DFT results

Q: What does PBEsol give for BaRuF<sub>6</sub> [R-3m]?
A: The elastic constant C<sub>44</sub> is 14.67 GPa, the largest local magnetic moment (spin contribution) is 1.253 Bohr magnetons, the ν (Hill average) is 0.350, the polycrystalline longitudinal elastic wave velocity v<sub>l</sub> is 3.955 km/s, the transverse elastic wave velocity in the polycrystal is 1.898 km/s and the θ<sub>D</sub>^el is 261.2 K.

Q: What does HSE06 give for Sr<sub>2</sub>YLaIr [P4/mmm]?
A: The elastic constant C<sub>33</sub> is 96.47 GPa, the elastic constant C<sub>44</sub> is 18.36 GPa, the ν (Hill average) is 0.294, the polycrystalline longitudinal elastic wave velocity v<sub>l</sub> is 3.416 km/s, the transverse elastic wave velocity in the polycrystal is 1.845 km/s and the θ<sub>D</sub>^el is 180.7 K.

Q: What does HSE06 give for Ag<sub>4</sub>LiI<sub>5</sub> [R-3m] (in the Na<sub>4</sub>LiI<sub>5</sub> lattice)?
A: The computed direct band gap is 2.423 eV.

Q: What does MACE-MPA-0 (machine-learned potential) give for ZrPd<sub>2</sub>Zn<sub>3</sub> [P4mm]?
A: The ΔE<sub>f</sub> is -0.4 eV/atom.

Task: estimate the EV93 result for K<sub>3</sub>RbPd<sub>2</sub>H<sub>4</sub> [Amm2].
Answer: mean electronic dielectric constant ε<sub>∞</sub> 4.750 and polarization-averaged long-wavelength refractive index 2.179

Task: estimate the r2SCAN result for ordered Sn<sub>0.25</sub>Ge<sub>0.625</sub>Si<sub>0.125</sub> [P3m1].
Answer: average volume per atom 25 Å^3/atom

Q: What does r2SCAN give for cubic CaSiO<sub>3</sub> perovskite?
A: The total (electronic + ionic) dielectric constant is 20.
In experiments on CaSiO3 (wollastonite, P-1), the static permittivity is 6.17 (293 K).

Q: What does r²SCANh give for Sn<sub>2</sub>Cd<sub>3</sub>SSe<sub>4</sub> [Imm2] (in the Zn<sub>2</sub>Cd<sub>3</sub>SSe<sub>4</sub> lattice)?
A: The computed bandgap energy is 1.4 eV.